Calculated properties

- TlGaTe2 (thallium gallium telluride) (I4/mcm, No. 140), (101) facet, 10.5 Å film: DFT (PBE) E_vac − E_VBM 4.62 eV